HSE06-D3(BJ)//r2SCAN+rVV10 with a ωB97M-V cluster correction gives the etch step (*O)2SiF2 + HF(g) → (*O)SiF3 + *OH (HF breaking the Si-O back bond; once the site has reacted with 1 HF) on amorphous SiO$_2$ with a free OH density of 1.4 nm⁻² (at the Si that starts bonded to F at 1.58, F at 1.58, O at 1.59 and O at 1.61 Å, whose 1.59 Å bond breaks, 1.45 nm² cell) (remark: not checked against measurements; one patch of a glass that a learned potential made; one site of one small amorphous model; the surface is metastable, as it has a lower form) an energy change on adsorption of the intact reactant (negative if bound) of -0.48 eV.